gaseous AlH(NiPr2)⁻, singlet, anion of: (diisopropylamido)hydridoaluminium
functional: ωB97X-D3(BJ)
Hirshfeld charge on the Al atom: -0.24 e
Hirshfeld charge on the lone H on the central Al: -0.25 e
Hirshfeld charge on the diisopropylamido ligand: -0.52 e

the gas-phase reaction Sc(Me-amd)3 → ScH(Me-amd)2 + CH3NC(CH3)NCH2, Me-amd: N,N'-dimethylacetamidinate
functional: ωB97M-V//PBE0-D3(BJ)
remark: not checked against measurements
reaction enthalpy at 298 K: 315.0 kJ/mol

pristine Ru(0001), reaction TiCl4 → TiCl4* (between the inhibitors) at a full inhibitor layer of butanethiol (bound by BuSH → C4H9S* + ½ H2; 5.7 per nm²), less one molecule per cell,, 1.57 nm² of surface per supercell
functional: r2SCAN+rVV10
remark: not checked against measurements; the adsorbed precursor is ionized, so this holds only at about one per cell; the inhibitors move aside, over an unknown barrier; the top may be a constrained point on the way into the layer
activation barrier (from the adsorbed state): 0.74 eV

monoclinic ZrO2 [P21/c], As on Zr's site, charge -2, spin 1/2, about C1 symmetry, nucleus: Zr with 7 O at 2.06 to 2.28 Å, 3.16 Å from the atom with the most spin
functional: HSE06 hybrid DFT
remark: this charge is never the stable one; the isotropic part lacks core polarization
axial ⁹¹Zr hyperfine coupling b (A∥ = a + 2b): 0.33 MHz

sphalerite-structure Al₀.₆₇Sc₀.₃₃N:Gd (12.5 at.% of cations), no applied stress, one SQS realization with cell contents Al₂₆Sc₁₆Gd₆N₄₈
functional: r2SCAN meta-GGA
remark: not checked against measurements
energy relative to the wurtzite phase: 139.2 meV per formula unit

low quartz (silica), Agᵢ, charge 0, spin 1/2, about C2 symmetry, nucleus: O with 2 Si at 1.61 Å, 3.38 Å from the atom with the most spin, mean of 2 alike
functional: r2SCAN on HSE06 geometries
remark: this charge is never the stable one
quadrupole coupling eQVzz/h of ¹⁷O: -5.19 MHz
net spin on the atom (in its Voronoi cell): 0.013 electrons

amorphous In-Ga-Zn oxide (In:Ga:Zn = 5:1:6), O atom (bonded to 2 In, 1 Ga and 1 Zn; 2.22 Å from the defect) at interstitial H (charge -1; as a hydroxyl; nearest metals Zn at 2.4 Å, Zn at 2.5 Å, In at 2.6 Å, In at 2.6 Å and In at 3.1 Å)
functional: HSE06 on r2SCAN geometries
remark: such values missed their lab check; a learned potential made the glass; it may ionize in a larger cell; metals trap two of the electrons, and in HSE06 such forms are almost never as stable as charge +1; includes a lasting rearrangement of the glass
quadrupole coupling C_Q of ¹⁷O: 2.88 MHz

layered hexagonal AlN co-doped with 16.7 cat% Ca and 16.7 cat% Si, held flat, no applied stress, one SQS realization with cell contents Al₃₂Ca₈Si₈N₄₈
functional: DFT (PBEsol)
remark: not checked against measurements
energy relative to the wurtzite phase: 263.8 meV per formula unit

gas-phase atomization of CI to C + I
functional: CCSD(T)//ωB97X-D3(BJ)
remark: not checked against measurements
bond dissociation energy at 0 K: 2.64 eV

anatase titanium dioxide, Al_Ti, charge +1, spin 1, about Cs symmetry, nucleus: Ti with 6 O at 1.85 to 2.10 Å, 2.1 Å from the atom with the most spin
functional: HSE06 hybrid DFT
remark: a lower, rearranged state exists
isotropic ⁴⁷Ti hyperfine coupling a: 1.68 MHz
axial ⁴⁷Ti hyperfine coupling b (A∥ = a + 2b): -0.10 MHz
quadrupole coupling eQVzz/h of ⁴⁷Ti: 24.3 MHz
field-gradient asymmetry η: 0.24
net spin on the atom (in its Voronoi cell): -0.023 electrons
net s spin on the atom (in its PAW sphere): -0.001 electrons

carbon [Fd3̄m, #227], C PKA, 4-fold coordinated by C, 184 atoms in the cell, 0 K, knock-on direction ≈3° from [1̄1̄1̄] and 69° from an outward bond vector, C atom 4.6 Å ahead and 0.2 Å off that line
functional: r2SCAN molecular dynamics
remark: not checked against measurements; from the kinematics of one head-on collision with a free atom
minimum Xe ion energy to give the threshold recoil (for any lasting damage): 101 eV
minimum electron energy to give the threshold recoil (for any lasting damage): 149 keV

Si₃N₄ with an overlayer of SiO₂, N atom (bonded to 3 Si at 1.70 to 1.71 Å; 2.3 Å into the amorphous Si3N4 from the interface) in a stack
functional: HSE06 hybrid DFT
remark: one small model of the interface
intrinsic-atomic-orbital (IAO) charge of N (ground state): -1.14 e

Pt [Fm-3m], W migration by the vacancy mechanism, path: the lowest for long-range travel, on Pt's site, paired with a vacancy of Pt
functional: RPBE
remark: the same calculation in PBEsol missed its lab check
lowest principal value of the saddle's elastic dipole less the ground state's orientation average (positive if it expands the crystal): 0.5 eV
middle principal value of the saddle's elastic dipole less the ground state's orientation average (positive if it expands the crystal): 4.9 eV
highest principal value of the saddle's elastic dipole less the ground state's orientation average (positive if it expands the crystal): 12.6 eV

AlRe₂ [I4/mmm, #139], v_Al
functional: DFT (PBEsol)
remark: the same calculation in r2SCAN missed its lab check on diffusion in compounds
effective formation energy (stoichiometric crystal at 300 °C): 2.97 eV

gaseous Fe(C4H6)(CO)3⁺, cation of: (butadiene)tricarbonyliron
functional: ωB97M-V//ωB97X-D3(BJ)
ground-state spin multiplicity: 2

interstitial C in a bcc Mo Σ27 (1 4̄ 1)/(1̄1 4̄ 5) asymmetric GB with 35.4° misorientation, site no. 36 of 67 in order of increasing energy from a machine-learning potential, 0.79 solutes per nm²
functional: LAK + Landauer transport
remark: the same calculation in r2SCAN missed its lab check on pure metals' clean boundaries
specific resistance added to the clean boundary's: 0.047 fΩ m²
specific resistance: 1.04 fΩ m²
mean electron reflection probability (incident from the (1 -4 1) grain): 55.5 %
mean electron reflection probability (incident from the (-11 -4 5) grain): 54.7 %
Landauer conductance per area: 0.5280 ×10¹⁵ S/m²

a shorted capacitor of polar (Pca21) ZrO2 (001) between V-ended VN(111) electrodes, 8 cation planes thick, rock-salt VN strained to fit the film, abrupt single-domain model, polarization counted from cubic fluorite, planes counted from the interface that the polarization points away from
functional: r2SCAN+rVV10
remark: not checked against measurements; the electrode is strained by up to 5.0%
density of states at the Fermi level in cation plane 7: 0.0082 per eV per cation
density of states at the Fermi level in cation plane 8: 0.14 per eV per cation

antipolar Pbca-Hf₀.₅Zr₀.₅O₂ with 3.12% of the host cations replaced by calcium and 1.56% of the oxygen sites left vacant to compensate, +3% biaxial strain relative to the polar phase's (111) plane, lowest-energy orientation for this phase, one Zr₁₆Hf₁₅CaO₆₃ SQS cell
functional: r2SCAN+rVV10
effective coordination number of O: 3.4
mean bond length of O: 2.156 Å

Al_Hf–V_O complex at the head-to-tail 90° (011) domain wall in orthorhombic Pca21 Hf₀.₅Zr₀.₅O₂, a twin that exchanges b and c, by the operation (a,c,b), cations ordered in planes that alternate along a, charge +1, defect at (0, 0, 0) and (0.25, -0.25, -0.25) of the non-polar parent's cell, 3-fold O site, one defect per 75 Å² of wall, wall moving with oxygen staying in its cation tetrahedron
functional: LDA on r2SCAN+rVV10 geometries
remark: not checked against measurements; the periodic cell distorts the wall's potential step; the wall slides freely from some places; only estimated from the clean wall's barrier; uncorrected for its images' field, which can attract the wall
highest overall climb for the wall to pass the defect (easier direction): 0.795 eV
highest overall climb for the wall to pass the defect (harder direction): 0.795 eV

gaseous Co(tmeda), name: (tetramethylethylenediamine)cobalt
functional: ωB97M-V//ωB97X-D3(BJ)
remark: a ground state's spin is unsure; not a one-electron transition, so may not be a spectrum's first strong band
change in the cation's energy on relaxing from the neutral's geometry: -0.27 eV

monoclinic hafnium oxide [P2₁/c, #14], Taᵢ, charge 0, spin 1/2, about C1 symmetry, nucleus: Ta with 6 O at 2.07 to 2.35 Å and 3 Hf at 2.60 to 2.83 Å, part of the defect and with the most spin
functional: DD-PBE0 on HSE06 geometries
remark: transition-metal guests' couplings missed their lab check; much of the isotropic part may be the PAW potential's error; the PAW potential made test molecules' isotropic parts too large; the orbital term is left out, and may be large; the isotropic part lacks core polarization
isotropic ¹⁸¹Ta hyperfine coupling a: 193 MHz

aqueous [Ge(C6H4O7)(OH)2(H2O)]²⁻, octahedral, singlet, ligand bound by 1 alcohol O and 2 carboxyl O; ligand, in any protonation state: citrate
functional: ωB97M-V/SMD//B3LYP-D4 with no outer waters
intrinsic atomic orbital charge on Ge: 1.68 e
intrinsic atomic orbital charge on the citrate ligand: -2.79 e
mean intrinsic atomic orbital charge per hydroxide ligand: -0.51 e
intrinsic atomic orbital charge on the water ligand: 0.12 e
intrinsic atomic orbital charge on the most positive H: 0.427 e

rock-salt magnesium oxide, v_O, charge 0, atom: Mg with 5 O at 2.09 to 2.11 Å, 2.1 Å from the defect
functional: r2SCAN ΔSCF
remark: such values missed their lab check, which had only other elements; the frozen core may make Mg's shifts 10 to 20% too large
core-level Mg 2p binding-energy shift (relative to the perfect crystal): -0.38 eV
initial-state part of the Mg 2p shift (relative to the perfect crystal): 0.01 eV
final-state (screening) part of the Mg 2p shift (relative to the perfect crystal): -0.39 eV

gas-phase H₂ oxidative addition to the (acac)Rh fragment giving (acac)RhH₂, acac: acetylacetonate
functional: transition-state theory with Eckart tunneling on PW6B95-D3(BJ)//ωB97X-D3(BJ)
remark: the same calculation in ωB97M-V missed its lab check on rates; in ωB97M-V at 300 °C it's limited by collisions, so only an upper bound; a ground state's spin is unsure; a lower saddle may exist; needs a change of spin, so may be far slower; overstated, as the saddle lies below the reactants; may be far slower at low pressure
log10 of the rate constant in cm³ molecule⁻¹ s⁻¹ (100 °C, singlet path, high-pressure limit): -8.8
log10 of the rate constant in cm³ molecule⁻¹ s⁻¹ (200 °C, singlet path, high-pressure limit): -8.8
log10 of the rate constant in cm³ molecule⁻¹ s⁻¹ (300 °C, singlet path, high-pressure limit): -8.7
log10 of the rate constant in cm³ molecule⁻¹ s⁻¹ (400 °C, singlet path, high-pressure limit): -8.8

IGZO [P2/m, #10], Gaᵢ, Ga and Zn ordered in rows, charge +2, spin 1/2, about Cs symmetry, nucleus: O with 1 Ga at 1.91 Å, 1 Zn at 2.08 Å and 2 In at 2.22 Å, 2.96 Å from the atom with the most spin, mean of 2 alike
functional: HSE06 hybrid DFT
remark: this charge is never the stable one
net p spin on the atom (in its PAW sphere): 0.060 electrons

a-Si₃N₄ (NH₂ areal density = 4.3 nm⁻², NH areal density = 4.3 nm⁻²), etch step (*N)3Si(NH2) + HF(g) → (*N)3SiF + NH3(g) (HF replacing NH2), reacting Si initially has N nearest neighbors at 1.72, 1.75, 1.77 and 1.77 Å and loses its bond to the one at 1.72 Å, 1.16 nm² cell
functional: rev-vdW-DF2//r2SCAN+rVV10
remark: r2SCAN+rVV10 missed its lab check on barriers; its edge-sharing tetrahedra may be unusually reactive; one patch of a glass that a learned potential made; one site of one small amorphous model; the surface is metastable, as it has a lower form
activation barrier (from the adsorbed state): 0.97 eV
transition-state energy (relative to the separated reactants): 0.00 eV
reverse barrier (from the adsorbed products): 1.33 eV

gaseous Bi(iPr)3
functional: PBE0-D3(BJ)
dipole moment: 0.46 D
HOMO energy: -6.10 eV
calculated HOMO-LUMO gap: 5.89 eV
zero-point energy: 732.8 kJ/mol
standard entropy at 298 K: 526 J/(mol K)
harmonic wavenumber of the strongest infrared band: 3014 cm-1

diamond cubic silicon [Fd3̄m, #227], Au_Si–N_Si center, charge +1, spin 1/2, about C1 symmetry, nucleus: Si with 3 Si at 2.32 to 2.37 Å and 1 Au at 2.42 Å, 4.07 Å from the atom with the most spin
functional: PBEsol on HSE06 geometries
remark: the isotropic part lacks core polarization
isotropic ²⁹Si hyperfine coupling a: -40.2 MHz
axial ²⁹Si hyperfine coupling b (A∥ = a + 2b): -15.8 MHz

copper [Fm3̄m, #225], Co_Cu at the ISF on the (111) plane
functional: r2SCAN meta-GGA
remark: not checked against measurements
segregation energy (on the site nearest the fault plane, negative if bound): 0.105 eV
segregation energy (on the lowest site near the fault, negative if bound): -0.002 eV

gas-phase reaction between WOCl₄ and BCl₃ yielding the addition product W(BCl₂O)Cl₅
functional: PW6B95-D3(BJ)//ωB97X-D3(BJ)
remark: not checked against measurements
transition-state enthalpy at 298 K (relative to the separated reactants, singlet path, step 2 of 2): -2.1 kJ/mol

polar orthorhombic (Pca21) Hf₀.₅Zr₀.₅O₂ with Sc on 6.25% of the cation sites and F on 3.12% of the anion sites, unstressed, one Hf₁₅Zr₁₅Sc₂O₆₂F₂ SQS, uniform polarization inversion, SA-type oxygen displacement across the cation planes, Pbcm structure on the path
functional: DFT-LDA
remark: the same calculation in r2SCAN+rVV10 missed its lab check; real films switch at far lower fields
intrinsic coercive field from the path's steepest slope (forward): 15.8 MV/cm
intrinsic coercive field from the path's steepest slope (backward): 15.8 MV/cm

gas-phase reaction Ti(OiPr)4 → Ti(OH)(OiPr)3 + propene
functional: PBE0-D3(BJ)
remark: not checked against measurements
activation enthalpy at 298 K (one step): 245.6 kJ/mol
activation entropy at 298 K and 1 bar (one step): 13 J/(mol K)